Q: What does r2SCAN+rVV10 give for MoCl5 adsorbed on a full inhibitor layer of pinacolborane (bound by HBpin + H* → BC6H12O2* + H2; 2.7 per nm²), less one molecule per cell, on a-Al2O3 with a surface OH coverage of 7.2 per nm² (lateral cell area: 1.11 nm²) (remark: one patch of a glass that a learned potential made; the slab has a lower form)?
A: The nearest-neighbor distance from the molecule's Cl to surface H is 2.44 Å, the nearest-neighbor distance from the molecule's Mo to surface O is 2.24 Å, the height of the precursor's Mo relative to the undisturbed layer's topmost non-H atom is -1.3 Å and the sum of the Bader net atomic charges over the adsorbed molecule is -0.14 e.